Simulation summary

With HSE, we obtain for Lu on Hf's site in HfO2 (Pca21) (net spin 1 μB at charge 0 and 0 μB at charge -1) (remark: the same atoms are lower as another defect; such energies were too low in their lab check) a vertical emission energy if radiative (electron capture at charge 0) of 4.14 eV and a vertical photoionization energy (hole release from charge 0) of 1.95 eV.

Calculations on interstitial B in diamond cubic Si (Fd-3m) with DD-RSH-CAM (remark: a lower state may be missing; a further charge may be stable; this method missed its lab check) yield a lowest stable charge of -1 e.

Calculations on the MoF(a) → Mo(a) + F(a) dissociation step on the Mo(111) facet with rev-vdW-DF2 yield a Mo-F distance in the transition state (breaking bond) of 3.62 Å, a magnitude of the transition state's imaginary frequency (rigid slab) of 23 cm-1, a net Bader charge on the adsorbate in the transition state of -0.79 e and a zero-point correction to the forward barrier of -0.01 eV.

With transition-state theory on optB88-vdW//r²SCAN+rVV10 (no better than guessing on published processes), we obtain for the initial uptake of (cyclopentadienyl)tris(dimethylamido)hafnium after the inhibitor methanethiol (100 Pa; a layer with a one-molecule gap in each cell wherever it stays) on bare Cu(111) versus amorphous SiO2 with 4.1 OH per nm² (precursor at 10 Pa) (remark: r2SCAN+rVV10 missed its lab check on sticking probabilities; first steps on ideal surfaces, not a film's selectivity; one patch of a glass that a learned potential made; the slab has a lower form; this approach missed its lab check on selectivity) a log10 of the uptake rate on Cu(111) over that on SiO2 (150 °C) of -5.6.